Q: What does r²SCAN+rVV10 give for rhombohedral In3Te (R-3m)?
A: The unscreened free-electron (Drude) plasma energy is 6.16 eV, the lowest unscreened intraband plasma energy over electric-field directions is 6.07 eV, the lowest bulk plasmon energy is 12.45 eV, the quasi-static Q_LSPR (−ε_1/ε_2) at 633 nm is 0.56, the solar-weighted absorptance of an optically thick sample is 29 % and the fraction of daylight transmitted by a 10-nm-thick film is 16 %.

Task: estimate the r²SCAN+rVV10 result for monoclinic HfCe2Rb3Se6 (C2/m).
Answer: Fermi-level density of states g(E_F) in the presence of SOC 0.50 per eV per atom

Q: What does r²SCAN+rVV10 shifted to the HSE06 gap give for monoclinic C10H18N2S2 (C2/c)?
A: The theoretical absorption onset relative to the band gap is 0.10 eV, the direct-transition absorption onset at α = 10 × 10⁴ cm⁻¹ is 3.72 eV, the direct absorption coefficient at 589 nm is 0.00 per μm and the ideal solar cell efficiency for a 0.5 μm thick absorber with direct absorption only is 7.2 %.

Task: estimate the r²SCAN result for hexagonal IrRuLaBa3O9 (P63mc).
Answer: maximum integrated spin magnetization within an atomic sphere 1.12 Bohr magnetons and min E(other magnetic orders) − min E(altermagnetic orders) -13 meV per magnetic atom

Q: What does r²SCAN give for Lu6FeSb2 (P-62m)?
A: The mean Bader charge on lutetium atoms is 1.16 e, the mean Bader charge on iron atoms is -2.79 e and the mean Bader charge on antimony atoms is -2.07 e.

Task: estimate the r²SCAN result for tetragonal Bi4Ni4Zr3 (I-42m).
Answer: theoretical direct band gap with SOC 0.97 eV

Q: What does r²SCAN give for HfTi4Ni (P4/mmm)?
A: The spectral position of the reflectivity minimum is 450 nm and the reflectance R(λ_dip) is 45 %.

Q: What does r²SCAN give for tetragonal InNiFe2N (P4/mmm)?
A: The logarithmic volume derivative of the magnetic moment is 1.09 and the bulk modulus is 166 GPa.

Q: What does r²SCAN+rVV10 give for rhombohedral hafnium ditelluride (R-3m)?
A: The heat of formation is -1.0 eV atom⁻¹.

Q: What does r²SCAN+rVV10 give for triclinic C14H13N5O5 (P-1)?
A: The energy separation ΔE to the next valence band is 0.05 eV.

Q: What does r²SCAN give for rhombohedral AlPt4Mg2Y (R-3m)?
A: The V/N is 17 Å3/atom.

Task: estimate the HSE result for tetragonal SnTlRbI4 (I4mm).
Answer: theoretical smallest direct band-gap energy E_g,dir 1.13 eV, theoretical fundamental gap including spin–orbit effects 0.91 eV and theoretical direct band gap with SOC 0.91 eV

Q: What does r²SCAN give for PbFCl-type HoSF?
A: The heat of formation is -3.4 eV atom⁻¹.

Q: What does r²SCAN+rVV10 give for rhombohedral SrBaSeS (R3m)?
A: The 5p orbital population per Ba atom (occupied states) is 6.0, the barycentre of the filled part of the Ba 5p band referenced to the valence band edge E_v is -11.81 eV, the 4p orbital population per Se atom (occupied states) is 5.5, the barycentre of the filled part of the Se 4p band referenced to the valence band edge E_v is -0.86 eV, the 3p orbital population per S atom (occupied states) is 5.5 and the barycentre of the filled part of the S 3p band referenced to the valence band edge E_v is -1.15 eV.

Q: What does r²SCAN+rVV10 give for rhombohedral ZnY8Te4S3 (R-3m)?
A: The electric field gradient V_zz at Zn is 1.08 ×10²¹ V/m², the (V_xx − V_yy)/V_zz at the Zn site is 0.00, the magnitude of the Zn quadrupole coupling constant is 3.18 MHz, the position of the highest-frequency peak in the zinc NQR spectrum is 0.954 MHz, the electric field gradient V_zz at S is 1.16 ×10²¹ V/m² and the (V_xx − V_yy)/V_zz at the S site is 0.71.

Q: What does r²SCAN give for rhombohedral Al5Mo (R-3c)?
A: The abs. cross section per particle volume (small sphere in water, 400–700 nm) is 8.1 μm²/μm³ and the abs. cross section per particle volume (small sphere in water, 700–1350 nm) is 2.7 μm²/μm³.